[HSE06 hybrid DFT] tetragonal Sn2TiO4 (P4_2/mbc): formation energy = -2.07 eV/atom
[DFT-LDA] BeZnS2 (P-4m2): mean electron effective mass = 0.40 m_e
[r2SCAN meta-GGA] tetragonal TiAuIn2 (P4/mmm), -2.4% [001] uniaxial strain (remark: without LO-TO splitting): highest zone-center phonon frequency = 230 cm-1
[PBEsol+DMFT] monoclinic PbCu2O3 (P2/m): largest lasting moment of a d shell in the paramagnet = 0.785 μB, largest instantaneous moment of a d shell = 0.920 μB
[r2SCAN meta-GGA] magnesium metagermanate ilmenite: elastic constant C44 = 94.59 GPa, highest zone-centre vibration of the computed cell = 713.4 cm⁻¹, Poisson's ratio (Hill average) = 0.258, longitudinal speed of sound in a polycrystal = 8.250 km/s, transverse speed of sound in a polycrystal = 4.712 km/s, elastic Debye temperature = 731.2 K; vs observed: longitudinal speed of sound = 7.97 km/s (ilmenite structure, polycrystal), transverse speed of sound = 4.21 km/s (ilmenite structure, polycrystal)
[r2SCAN meta-GGA] Ga2AsBi (I-42d): highest zone-centre vibration of the computed cell = 246.3 cm⁻¹
[r2SCAN meta-GGA] tetragonal Ru2NiPdP2 (P-4m2): highest zone-centre vibration of the computed cell = 453.8 cm⁻¹, energy of mixing from RuPdP and RuNiP in the F-43m structure = 17.76 meV/atom
[DFT (PBEsol)] tetragonal Hf2MoIn (P4/mmm): density of states within about 0.2 eV of the Fermi level = 0.560 states/eV per atom, mean Fermi velocity = 4.270 10⁵ m/s, shear modulus (Hill average) = 59.26 GPa, Young's modulus (Hill average) = 155.0 GPa, elastic constant C11 = 223.2 GPa, elastic constant C12 = 101.9 GPa